Calculations on a neutral indium-on-scandium antisite defect ($\mathrm{In_{Sc}}$) (site 2 of 2) in InN$_3$Sc$_2$ [C2/c, #15] (36-atom cell, from the pure elements) with TM (remark: doubtful: it includes the strain energy of another functional's geometry) yield a formation energy of 4.31 eV. Calculations on a neutral magnesium vacancy defect ($\mathrm{Vac_{Mg}}$) (site 2 of 2) in CaMg$_6$Y [P$\bar{6}$m2, #187] (48-atom cell, from the pure elements) with DFT (PBEsol) yield a formation energy of 1.06 eV. Calculations on Bi$_2$BrO$_8$Si$_3$ [P1, #1] (middle pair) with r2SCAN+rVV10 (remark: doubtful: the cells may be in different spin or electronic states, so their differences needn't come from the stated change) yield a defect pairing energy (negative when pairing is favourable) of -4.338 eV. With r2SCAN+rVV10, we obtain for CaO$_8$V$_3$(110) [C2/m, #12] (9.3 Å film) a magnetic moment of 0.08 μ_B/atom. With DD-r2SCANH, we obtain for strontium hafnate [P4/mbm, #127] a calculated E$_{gap}$ of 6.21 eV. In the lab, SrHfO3 (cubic perovskite, Pm-3m) shows a band gap of 6.1 eV. Calculations on ordered Mg$_{0.5}$Cd$_{0.5}$S(100) [Pna2$_1$, #33] (7.1 Å film) with r2SCAN meta-GGA yield a γ$_{surf}$ of 0.51 J m⁻². With DD-r2SCANH+SOC, we obtain for a neutral tellurium vacancy defect ($\mathrm{Vac_{Te}}$) (next to 2 Mg, 3 Pb and 1 Sn) in MgPb$_3$Sn$_2$Te$_6$ [P$\bar{1}$, #2] (36-atom cell) a calculated maximum gap around the Fermi energy of 0.585 eV and a calculated energy gap between occupied and unoccupied states of 0.585 eV. With r2SCAN+rVV10, we obtain for nickel germanide(001) [P4/nmm, #129] (9.6 Å film) a γ$_{surf}$ of 1.62 J m⁻².